DFT results

We ran r²SCAN on a vacancy on the C sublattice near the nitrided SiO2/4H-SiC interface on the polar faces (3.8 Å from interface 1 into the 4H-SiC, Si-face (0001) 4H-SiC in contact with nitrided SiO2) (remark: one site in one model; a metastable level in HSE06; the same calculation in HSE06 missed its lab check) and found that its transition level above valence band of 4H-SiC (0/-1) is 2.15 eV and its transition level above valence band of 4H-SiC (-1/-2) is 2.06 eV.
We ran HSE06 on a C dangling bond (backed by three Si) with added Cl near the interface of Al2O3 on 4H-SiC(0001) (1.1 Å into the 4H-SiC from interface 2, the C face, (000-1), of 4H-SiC against Al2O3) (remark: one site in one model; a lower structure may be missing; the passivant doesn't stay bonded at the defect; the defect moves or rebonds away from this site; its depth differs with its charge; this method missed its lab check) and found that its transition level above valence band of 4H-SiC (-1/-2) is 1.60 eV.